Computed values

We ran r2SCAN on r2SCAN+rVV10 geometries on a Se atom (bonded to 3 Rh of the surface) of reacted H2Se (split into Se (on Rh) and 2 × H (on Rh)) on bare Rh(111) (coverage 1.01 per nm²) (remark: other products may be lower) and found that its Se Bader charge (ground state) is -0.07 e, its Bader atomic charge q(Se) in the core-hole final state, hole charge counted is -0.17 e and its Bader electrons gained by the adsorbate upon core-hole creation (overestimates the charge transfer) is 1.10.
When an In atom (bonded to 6 O at 2.12 to 2.44 Å) in amorphous In-Ga-Zn oxide (In:Ga:Zn = 4:1:1) (defect-free, quenched sample 4) is calculated with LAK on r2SCAN geometries (remark: such values missed their lab check, which had only other elements; a learned potential made the glass), the ¹¹⁵In quadrupole coupling C_Q (eQV_zz/h) is 268 MHz.
When the gas-phase reaction [AlMeCl2]2 → 2 AlMeCl2 is calculated with CCSD(T)//PBE0-D3(BJ), the dissociation enthalpy at 298 K is 125.5 kJ/mol.
We ran DFT (r2SCAN) on the Al_Cu–Cl_Cu defect pair in copper (space group Fm-3m) (108-site supercell) and found that its pair separation r(Al–Cl) for the most stable structure identified is 5.10 Å.
When gas-phase elimination of an atomic chlorine anion from WF2Cl3⁻ to leave WF2Cl2 is calculated with ωB97M-V//ωB97X-D3(BJ) (remark: not checked against measurements), the dissociation energy D_0 is 2.89 eV.
When gaseous InF(NH2) (name: amidofluoroindium) is calculated with ωB97M-V//ωB97X-D3(BJ), the E(cation, optimized) − E(cation, neutral geometry) is -1.12 eV and the energy change on structural relaxation of the anion after vertical electron attachment is -0.37 eV.
We ran r2SCAN+rVV10 on rock salt-type AlN:Er (4.17% of cations) (stress-free, one quasi-random Al46Er2N48 cell) and found that its average volume per cation is 17.01 Å3.
When the reaction [C5H13O2Si]* + Ru(chd)(CO)3 → [C5H13O2Si]Ru(chd)(CO)2* + CO (Ru(chd)(CO)3 = tricarbonyl(1,3-cyclohexadiene)ruthenium) at a full inhibitor layer of trimethoxy(propyl)silane (bound by Si(nPr)(OMe)3 + H* → SiC5H13O2* + CH4O; 2.8 per nm²) on amorphous SiO2 with 4.1 OH per 100 Å² of surface (1.45 nm² cell) is calculated with HSE06-D3(BJ)//r2SCAN+rVV10 (remark: not checked against measurements; an unconfirmed saddle; one patch of a glass that a learned potential made; the slab has a lower form), the E_TS − E(separated reactants) is 1.45 eV and the barrier height measured from the adsorbed state is 2.05 eV.
When a surface Hf atom (bonded to 5 O and N, and to O of the adsorbate; 1.2 Å below the adsorbate-free surface's top heavy atom) beside reacted acetic acid (split into C2H3O2 (on Hf) and H (on N)) on aminated m-HfO2(001) (3.8 μ-NH2 nm⁻², 3.8 μ-OH nm⁻²) (coverage 0.95 per nm²) is calculated with HSE06 ΔSCF on r2SCAN+rVV10 geometries (remark: its lab check passed, but had no case like this; the surface is metastable, as it has a lower form; its calibration, in a metal, may not carry over; other products may be lower; less sure for a transition metal in a compound), the Hf 4f7/2 BE (vs. E_vac of the adsorbate-free surface, one-point calibration to experiment) is 20.79 eV.
When atomic N adsorbate on the TaSi2(10-12) surface with Si termination is calculated with r2SCAN+rVV10//rev-vdW-DF2 (remark: the same calculation in rev-vdW-DF2 missed its lab check; the surface itself rearranges), the formation energy referenced to gas-phase NH3 and H2 is -0.44 eV.
When an O atom (bonded to 1 In, 1 Ga and 1 Zn at 1.84 to 2.09 Å) in amorphous InGaZnO4 (cooled at 270 K/ps) (defect-free, quenched sample 1) is calculated with DFT (r2SCAN) (remark: such values missed their lab check; a learned potential made the glass), the ¹⁷O quadrupolar coupling constant C_Q is -5.71 MHz and the η (EFG) is 0.80.
We ran LC-ωPBE-D3(BJ)/SMD//B3LYP-D4 on the aqueous cleavage of the Si-N bond of Si(NH2)2-NH in the ring Si(NH2)2NH(SiH2NH) (a cluster model of silicon nitride) by water (3 further explicit waters, in pure water, an alternative to the lowest path found, associative path) (remark: this method missed its lab check; ωB97M-V's Si-N barriers are far below those from measured etch rates) and found that its ΔG‡(25 °C, largest rise from reactants or any earlier minimum) is 66.2 kJ/mol.
When RhH(CO)4 + SiH4 → Rh(SiH3)(CO)4 + H2 (silylation, gas phase) is calculated with transition-state theory with Eckart tunneling on ωB97M-V//ωB97X-D3(BJ) (remark: not checked against measurements), the log10 of the ratio of reaction rate to collision rate at 100 °C in the high-pressure limit is -35.2, the log10 of the ratio of reaction rate to collision rate at 200 °C in the high-pressure limit is -28.7, the log10 of the ratio of reaction rate to collision rate at 300 °C in the high-pressure limit is -24.4 and the log10 of the ratio of reaction rate to collision rate at 400 °C in the high-pressure limit is -21.3.
We ran ωB97M-V//r2SCAN+rVV10 on the reaction MoF5* + H2 → MoHF4* + HF on non-crystalline Ta2O5 with 4.7 OH nm⁻², on which O-H* + MoF6 → O-MoF5* + HF has taken place (1.27 nm² cell) (remark: not checked against measurements; a lower path may exist; one patch of a glass that a learned potential made; the precursor's own reaction is doubtful; the slab has a lower form) and found that its barrier height measured from the adsorbed state is 1.49 eV and its E_TS − E(separated reactants) is 1.40 eV.
We ran a collision-limit estimate on PBE0-D3(BJ) on the gas-phase reaction BiEtCl2 → BiCl2 + Et (remark: not checked against measurements) and found that its upper bound on log10(k∞/s⁻¹) at 200 °C is -1.9, its upper bound on log10(k∞/s⁻¹) at 300 °C is 1.9 and its upper bound on log10(k∞/s⁻¹) at 400 °C is 4.5.
We ran DFT (r2SCAN) on a substitutional As dopant next to an interstitial N atom in diamond cubic elemental silicon (space group Fd-3m) (in its lowest form at each charge) (remark: the pair may not be bound; one charge would lose its carrier to a band) and found that its (0/2+) transition level above the valence band is -0.07 eV, its dε(+2/0)/dP, referenced to the VBM is 6 meV/GPa and its pressure coefficient of the depth of the (+2/0) charge transition level below the conduction band edge is -24 meV/GPa.
We ran LAK on r2SCAN geometries on an H atom (neighbours Zn at 1.77 Å (which has 4 O); nearest O at 2.46 and 2.54 Å) with the most spin in its sphere at interstitial H (charge 0; as H on metal; nearest metals Zn at 1.8 Å, Ga at 2.4 Å, Ga at 2.6 Å, Ga at 3.1 Å and Ga at 3.3 Å) in amorphous mixed oxide of indium, gallium and zinc in the atomic proportions 1:3:2 (remark: a learned potential made the glass; this form is never the stable one in HSE06) and found that its isotropic ¹H HFCC is 1082 MHz, its smallest-magnitude principal value of the ¹H hyperfine tensor is 1079 MHz, its ¹H A-tensor principal value (middle by absolute value) is 1082 MHz and its ¹H A-tensor principal value (largest by absolute value) is 1086 MHz.
We ran r2SCAN+rVV10//rev-vdW-DF2 on adsorbed SiH2Br on Mo(110) (remark: the same calculation in rev-vdW-DF2 missed its lab check; some starts fell apart, so it may be short-lived) and found that its reaction energy to form it from the gases SiH4, HBr and H2 is -3.27 eV.
We ran RPBE//r2SCAN+rVV10 on the reaction PH2* + H* → PH* + H2(g) (elimination from an adsorbed fragment; the group's H leaves with the other site's H) at the two atoms of one dimer (Ge-PH2 and Ge-H) on otherwise H-terminated Si(001)-(2×1) (2.36 nm² cell) (remark: not checked against measurements; a spin crossing wasn't calculated) and found that its E_act is 1.91 eV and its energetic span of the reaction path, desorption included (largest rise from any state to a later one) is 1.91 eV.
When an O atom (bonded to 3 Ga; 2.77 Å from the defect) at an O vacancy (charge 0; the missing O was bonded to 3 Ga; nearest metals Ga at 1.4 Å, Ga at 1.5 Å, Ga at 2.3 Å, Ga at 2.7 Å and Ga at 3.4 Å) in amorphous indium gallium oxide with an atomic In:Ga ratio of 1:5 is calculated with DFT (r2SCAN) (remark: not checked against measurements; a learned potential made the glass; includes a lasting rearrangement of the glass; with the core hole its sign may differ), the initial-state ΔBE(O 1s) vs. the O mean in the defect-free film is 0.11 eV and the initial-state O 1s core-level binding energy shift relative to the same atom in the defect-free structure is 0.37 eV.
When polar orthorhombic (Pca21) Hf0.5Zr0.5O2 with Er on 6.25% of the cation sites and compensating vacancies on 1.56% of the O sites (stress-free, one quasi-random Hf15Zr15Er2O63 cell) is calculated with DFT-LDA (remark: not checked against measurements), the average high-frequency dielectric constant ε_∞ is 5.25.
We ran PBE0-D3(BJ)//ωB97X-D3(BJ) on dissociative ionization of gaseous GeCl2Br2 into GeCl2Br + Br⁺ + 2 e⁻ by electron impact (remark: not checked against measurements) and found that its thermochemical threshold at 0 K is 14.85 eV.
When the step H2O* + Cl* → HCl* + OH* on the Al-terminated (001) facet of the θ phase of CuAl2 is calculated with rev-vdW-DF2 (remark: not checked against measurements), the ΔE of reaction with adsorbates at infinite separation is 0.49 eV.
When atomic Cl adsorbed on hydroxylated monoclinic ZrO2(001), with 7.5 bridging OH per nm² (coverage 0.93 per nm²) is calculated with rev-vdW-DF2//r2SCAN+rVV10 (remark: not checked against measurements), the adsorption energy (negative if bound) is -1.31 eV and the E(adsorbate/surface) − E(surface) − ½E(Cl2) is 0.10 eV.
We ran ωB97M-V//ωB97X-D3(BJ) on gas-phase negative ion formation via e⁻ + RhOCl → RhO⁻ + Cl (remark: not checked against measurements) and found that its thermochemical threshold at 0 K is 2.02 eV.
We ran a collision-limit estimate on PBE0-D3(BJ) on the gas-phase reaction CoCl2(PH3) → CoCl2 + PH3 (remark: not checked against measurements) and found that its upper bound on log10(k∞/s⁻¹) at 200 °C is 8.1, its upper bound on log10(k∞/s⁻¹) at 300 °C is 9.5 and its upper bound on log10(k∞/s⁻¹) at 400 °C is 10.4.
When the elementary step *AlCl + *H → *Al + *HCl on the Al-terminated (110) surface of Al3Ti is calculated with r2SCAN+rVV10//rev-vdW-DF2 (remark: this method puts whole depositions too far uphill), the ΔE of reaction with adsorbates at infinite separation is 1.76 eV.
When pristine monolayer hexagonal BN (h-BN), free-standing, with a single zinc atom on it is calculated with rev-vdW-DF2 on r2SCAN+rVV10 geometries (remark: the same calculation in r2SCAN+rVV10 missed its lab check), the binding energy at the global-minimum site with respect to the free atom, positive if bound is 0.12 eV and the transition-state energy relative to the isolated atom, for passage through the sheet is 7.85 eV.
We ran ωB97M-V//ωB97X-D3(BJ) on gas-phase negative ion formation via e⁻ + NbCl5(NH3) → NbCl4(NH3)⁻ + Cl (remark: not checked against measurements; far from the other functionals) and found that its thermochemical threshold at 0 K is 0.40 eV.
When a Si atom (bonded to 2 O at 1.65 Å and 2 Si at 2.31 to 2.37 Å; 0.7 Å into the amorphous SiO2 from the interface) in a stack of Si(001)–SiO2 interface subjected to a biaxial compression of 1.5% is calculated with hybrid DFT (HSE06) (remark: one small model of the interface), the ground-state Si partial charge from intrinsic atomic orbitals is 1.05 e.
We ran r2SCAN+rVV10 on a bilayer of MoSSe (Se-Mo-S from the bottom) on MoSSe (S-Mo-Se from the bottom) in AbA AcA stacking (sites lettered from the bottom, anions in capitals) (remark: not checked against measurements) and found that its energy relative to AbA BaB stacking is 68.49 meV per unit cell and its van der Waals gap (distance between facing atomic planes) is 3.851 Å.
When a Rh dopant on a Si site in 4H-carborundum (on the hexagonal site of Si, net spin 1 μB at charge 0 and 2 μB at charge -1) is calculated with DD-r2SCAN, the generalized coordinate change ΔQ, charge states 0/-1 is 0.70 amu^½ Å and the maximum atomic displacement between charge states 0 and -1 is 0.09 Å.